crystal	symmetry	case	functional	remark	result
tetragonal K₂CaMgAs₂	No. 115	substitutional Si impurity at the As site, site fraction 1/8	r2SCAN	-	cell spin magnetic moment 1 μ_B
monoclinic Cu₇IrAl₈O₁₆	No. 12	middle impurity pair	HSE06	-	calculated widest gap in the density of states around EF 0.948 eV; calculated electronic gap between occupied and empty levels 0.570 eV; cell spin magnetic moment 4 μ_B; maximum atom-resolved spin moment 0.904 μ_B
NiAl5	I4/mcm	Sn substituting for Al (10-fold site), 1 in 40	r2SCAN	-	substitution energy 1.25 eV
tetragonal Fe₅PtPd₃Ni	No. 99	-	PBEsol	-	lowest optical phonon frequency at Γ (imaginary shown as negative) 53.97 cm^-1
monoclinic HfSnS₂Se₂	No. 12	substitutional P impurity at the S site (next to 3 Sn), site fraction 1/8	r2SCANh	doubtful	calculated widest gap in the density of states around EF 0.671 eV; cell spin magnetic moment 1 μ_B; maximum atom-resolved spin moment 0.235 μ_B
TiVO4	Pmma	(110) surface, 7.9 Å film	HISS	-	maximum atom-resolved spin moment 1.491 μ_B
(100)-oriented orthorhombic NaNpCO₅ surface	No. 31	12.2-Å-thick slab	HSEsol	-	magnetic moment per atom 0.25 μB per atom
tetragonal NbW₃Mo₂	No. 123	neutral Mo vacancy, relative to the pure elements, supercell of 24 atoms	LDA	doubtful: it includes the strain energy of another functional's geometry	defect formation enthalpy ΔHf 3.91 eV
hexagonal delafossite ScCuO₂	-	substitutional W impurity at the Sc site, site fraction 1/8	PBEsol	-	substitution energy 6.80 eV
rhombohedral TiTa₂NbMo₄	No. 166	-	r2SCAN	-	DOS within ~0.2 eV of EF 0.961 states/eV per atom
cubic Cr₂GaSe₄	No. 227	neutral Ga on the Se site, calculated in a cell of 28 atoms	HSE06	-	DOS within ~0.4 eV of EF 0.200 states/eV per atom; spin polarisation near the Fermi level 63.75 %; cell spin magnetic moment 28.48 μ_B; maximum atom-resolved spin moment 3.531 μ_B
tetragonal RuIr₂NiAl₄	No. 99	substitutional Ag impurity at the Ir site (14-fold site), site fraction 1/8	MS-PBEl	-	DOS within ~0.4 eV of EF 0.294 states/eV per atom